* Ti₂NiGa (P4/mmm, no. 123): GGA-PBEsol elastic constant C13 128.0 GPa, elastic constant C33 209.5 GPa, elastic constant C44 94.48 GPa, directionally averaged bare plasma frequency 4.087 eV, bare in-plane plasma frequency ωp,ab 4.019 eV, c-axis Drude plasma frequency 4.220 eV
* Ti8MgCd3 (C2/m): r²SCAN aggregate shear-wave velocity VS 2.621 km/s, θD^el 331.8 K
* YGaF6 (Fm-3m), -1% biaxial strain in the (001) plane: HSE06+BSE binding energy E_bind of the lowest momentum-direct exciton 2.159 eV, energy of the lowest optically active exciton 7.377 eV, BSE refractive index at 589 nm 1.486
* TaNbInC (P-6m2): HSE (remark: without LO-TO splitting) highest Γ-point phonon frequency 668 cm⁻¹
* BAl₂P₂As (I4̄m2, no. 119): r²SCAN harmonic average of the effective mass of holes over crystal directions 0.303 m_e
* BaZnAg₃ (I4mm, no. 107): HSE theoretical VBM–CBM gap 0.0 eV
* CaGaAlSe₂S₂ (P2₁, no. 4), -1.6% biaxial strain in the (010) plane: r2SCAN+D3(BJ)-ATM ΔE vs. the undeformed cell 4.662 meV per atom, average in-plane stress (tensile positive) -1.968 GPa
* Hg2Cd3 (C2/m): MACE-MPA-0 (machine-learned potential) (remark: doubtful: it relaxed to a cell whose proportions differ from the given one's by over 8%) heat of formation 0.0 eV/atom
* Li₂InGaO₄ (I4̄, no. 82): GGA-PBEsol (remark: without LO-TO splitting) highest Γ-point phonon frequency 640 cm⁻¹
* In₂Ga₂S₃Se (R3m, no. 160), +2% biaxial strain in the (0001) plane: HSE06+D3(BJ) theoretical VBM–CBM gap 1.3 eV
* Sc₃B₄ (Immm, no. 71): WC mean density of states in a window of roughly ±0.2 eV centred on EF 0.558 states/eV per atom
* Hf₂WSSe₅ (P3m1, no. 156): rVV10 B0 39 GPa